We ran DFT (r2SCAN) on Zr9GeTe15 (P3m1) and found that its theoretical bandgap energy is 0.00 eV.
When monoclinic MgZnAlO2(BO3) (P2/m) is calculated with DFT (r2SCAN), the theoretical bandgap energy is 4.68 eV.
When GeSe (Pnma) is measured, the band gap is 1.1 eV (orthorhombic, indirect). We ran an optimally tuned hybrid with spin-orbit coupling on α-GeSe (Pnma) and found that its theoretical bandgap energy is 1.41 eV.
We ran DFT (r2SCAN) on Zr3Ga2N2 (P-3m1) and found that its theoretical bandgap energy is 0.00 eV.